{"formula": "WSc2C2", "sg": "C2/c, #15", "case": "(131)-oriented surface", "xc": "r2SCAN", "surface energy [J/m2]": 1.68}
{"formula": "Sn2Hf5", "sg": "P-3m1, #164", "case": "(0001)-oriented surface", "xc": "r2SCAN", "surface energy [J/m2]": 1.59}